DFT results

Calculations on Nb5Ta2(0001) surface (space group No. 166) (19.9 Å thick film) with vdW-DF3-opt2 yield a work function of 4.15 eV.